Computed values

Q: What does PBE+U give for Co2HfO5 [Cmcm]?
A: The cell parameter a is 3.701 Å, the b is 10.13 Å and the c is 10.44 Å.

Task: estimate the PBE result for K2NiF4-type distrontium ruthenate (+1.5% shear strain between [100] and [001]).
Answer: average nearest-neighbour interatomic distance 2.132 Å, shortest Ru nearest-neighbour distance 1.942 Å and maximum distance from Ru to its first-shell neighbors 2.096 Å

In the lab, ZnTe (F-43m) shows a shear modulus of 23.5 GPa, a Young's modulus of 61.3 GPa (bulk sample, nanoindentation), a Poisson's ratio of 0.3 and a longitudinal speed of sound of 3.8 km/s (298 K).
Q: What does PET-OMat-S (machine-learned potential) give for hexagonal zinc telluride [P6<sub>4</sub>22]?
A: The Voigt–Reuss–Hill shear modulus is 26.23 GPa, the Young's modulus (Voigt–Reuss–Hill average) is 66.28 GPa, the relative energy vs. the wurtzite polymorph is 134.6 meV/atom, the Voigt-Reuss-Hill Poisson ratio ν<sub>VRH</sub> is 0.263, the polycrystalline longitudinal sound velocity is 3.679 km s⁻¹ and the isotropic aggregate V<sub>S</sub> is 2.085 km s⁻¹.

Task: estimate the PET-OMAD-S (machine-learned potential) result for monoclinic ZrTiSiGe [Pm] (at 8 GPa).
Answer: cell volume per atom 15.4 Å³/atom

Task: estimate the PBE result for monoclinic Ga<sub>3</sub>Al<sub>3</sub>NP<sub>5</sub> [Cm].
Answer: cell volume per atom 19.1 Å³/atom

Task: estimate the PBEsol result for hexagonal ordered MnS<sub>0.5</sub>Se<sub>0.5</sub> [P-6m2] (at 10 GPa).
Answer: relative volume change -18.15 %

Q: What does LDA give for cubic YGa<sub>3</sub>N<sub>4</sub> [Pm-3m] (on the lattice of YSc3N4)?
A: The Voigt–Reuss–Hill shear modulus is 82.69 GPa, the Young's modulus (Voigt–Reuss–Hill average) is 205.3 GPa, the elastic stiffness coefficient c<sub>11</sub> is 188.8 GPa, the elastic stiffness coefficient c<sub>12</sub> is 104.3 GPa and the elastic stiffness coefficient c<sub>44</sub> is 129.3 GPa.

Q: What does PBE give for ScAlN2 [R-3m]?
A: The enthalpy of formation is -1.70 eV/atom.